crystal	space group	case	theory	average outward displacement of the defect's nearest neighbors [angstrom]	maximum host-atom displacement [angstrom]
monoclinic Ge8S3Se4Te	Cm	neutral Ge vacancy (V_Ge) (site 2 of 8), 48-atom cell	PBEsol	0.234	0.239
orthorhombic Al5CoSc3	Amm2	neutral Sc-on-Al antisite defect (Sc_Al) (6-fold site), 36-atom cell	r2SCAN	0.081	0.154
orthorhombic Ni10PdCo	Imm2	neutral Pd-on-Ni antisite defect (Pd_Ni) (site 2 of 7), 36-atom cell	r2SCAN	0.049	0.072
tetragonal SnPtRh2	P4/mmm	neutral Pt vacancy (V_Pt), 32-atom cell	r2SCAN	-0.026	0.059